| Crystal | Space group | Case | Theory | Density of states within about 0.4 eV of the Fermi level [states/eV per atom] |
|---|---|---|---|---|
| LaRh2NiGa4 | R-3m, No. 166 | neutral vacant gallium site (13-fold site), periodic cell with 32 atoms | DFT (PBEsol) | 0.460 |